DFT results

orthorhombic CsAlH$_2$ [Cmcm] was studied in r²SCAN, where its effective hole mass along the crystallographic c axis equals 0.12 m0, its effective hole mass parallel to a equals 3.3 m0 and its effective hole mass parallel to b equals 6.9 m0.

the calcium plutonium nitride Ca5PuN4 [C2/m] was studied in r²SCAN, where its effective hole mass parallel to b equals 0.80 m0, its effective mass of holes at 15° to the ab-plane normal equals 2.5 m0 and its hole eff. mass (15° from a) equals 3.8 m0.

triclinic C$_{14}$H$_{14}$Cu$_2$I$_2$N$_4$ [P$\bar{1}$] was studied in r²SCAN+rVV10, where its hole eff. mass (7° from a) equals 5.5 m0, its effective mass of holes at 14° to the ab-plane normal equals 8.9 m0 and its m*$_h$ (22° off [01$\bar{1}$]) equals 36 m0.

orthorhombic Ba$_3$Hf$_2$Se$_7$ [Cmmm] was studied in r²SCAN+rVV10, where its effective hole mass parallel to a equals 0.75 m0, its effective hole mass parallel to b equals 1.2 m0 and its effective hole mass along the crystallographic c axis equals 40 m0.

Within r²SCAN+rVV10, ThRb2I2Cl4 [I4/mmm] is found to have a hole effective mass in the ab plane of 4.4 m0 and an effective hole mass along the crystallographic c axis of 1.2 m0.

Within r²SCAN+U, tetragonal strontium iron niobate (Sr$_2$FeNbO$_6$) [P4/mmm] is found to have a hole effective mass in the ab plane of 6.1 m0 and an effective hole mass along the crystallographic c axis of 0.41 m0.

Within r²SCAN, tetragonal Tl$_2$BaP$_4$O$_{12}$ [I$\bar{4}$] is found to have a hole effective mass in the ab plane of 1.8 m0 and an effective hole mass along the crystallographic c axis of 2.6 m0.

Within r²SCAN+rVV10, trigonal TlCaScCl$_6$ [P$\bar{3}$1c] is found to have a hole effective mass in the ab plane of 0.91 m0 and an effective hole mass along the crystallographic c axis of 0.81 m0.